When a neutral Sc vacancy defect in ScIn in P4/mmm, tetragonal (32-atom host supercell) is calculated with HSE06, the density of states within about 0.4 eV of the Fermi level is 0.583 states/eV per atom.

We ran HSE06 on the (100) surface of ZrNb2C2 in Immm (9.7 Å film) and found that its computed band gap is 0.00 eV.

When U<sub>4</sub>Ir<sub>4</sub>GaSn in P4/m, tetragonal is calculated with LDA, the density of states within about 0.4 eV of the Fermi level is 2.365 states/eV per atom, the spin polarisation near the Fermi level is 22.70 % and the largest spin moment on one atom is 0.517 μB.

When W2V2S7Se in Cm is calculated with rVV10 (remark: doubtful: it relaxed to a cell whose proportions differ from the given one's by over 8%), the density of states within about 0.4 eV of the Fermi level is 0.284 states/eV per atom, the spin polarisation near the Fermi level is -36.63 % and the largest spin moment on one atom is 0.766 μB.

When La<sub>5</sub>IrGa<sub>2</sub> in Pbam, orthorhombic is calculated with SevenNet-0 (machine-learned potential), the formation energy is -0.57 eV/atom.

We ran OFR2 on neutral antisite Sc on the Ga sublattice (site 1 of 2) in Sc<sub>4</sub>AuGa<sub>3</sub> in P4/mmm, tetragonal (32-atom host supercell) and found that its density of states within about 0.4 eV of the Fermi level is 0.767 states/eV per atom.

When Nb on the Ti site in TiCr<sub>2</sub> in Fd-3m, cubic (substitution level 1/8) is calculated with PBEsol, the substitution energy is 0.05 eV.

We ran r2SCAN on Si on the B site (site 2 of 2) in GaBP<sub>2</sub> in P3m1, trigonal (substitution level 1/8) and found that its lattice constant a is 3.555 Å, its lattice constant c is 11.83 Å, its mean distance from the doped site to its 4 nearest neighbours is 2.281 Å and its change in volume per atom is 2.628 %.